{"compound": "orthorhombic HfZr3O8", "space_group": "Pmm2, #25", "method": "DFT-PBE", "a [Å]": 3.616, "b-axis lattice constant [Å]": 7.229, "c-axis lattice parameter [Å]": 5.271}